Calculations on L21 Cu2ZrAl with r²SCAN yield a net spin moment of 0.0 μB/atom.
With r²SCAN, we obtain for Sr3Y8PdF32 (Cm) a net spin moment of 0.0 μB/atom.
With r²SCAN+rVV10, we obtain for ReTe2 (P-1) a net spin moment of 0.0 μB/atom.
Calculations on TlNb12WO33 (Pmmm) with r²SCAN (remark: the magnetic order is undecided) yield a net spin moment of 0.0 μB/atom.
Calculations on intermetallic Hf4Ga3 (I-43d) with r²SCAN (remark: the magnetic order is undecided) yield a net spin moment of 0.2 μB/atom.
Calculations on LiIn5Se4S4 (F-43m) with r²SCAN+rVV10 yield a net spin moment of 0.0 μB/atom.
With r²SCAN, we obtain for Ca3ErSc7ThO16 (P21) (remark: 4f moments left out) a net spin moment of 0.0 μB/atom.
With r²SCAN, we obtain for dysprosium ruthenium boride (DyRuB2) (Pnma) (remark: 4f moments left out) a net spin moment of 0.0 μB/atom.